Calculated properties

Compound  Space group  Theory  d ln μ/d ln V of the magnetic moment μ  Bulk modulus (K) [GPa]
ZrTi4Co5  P4/mmm, tetragonal  r²SCAN  1.93  153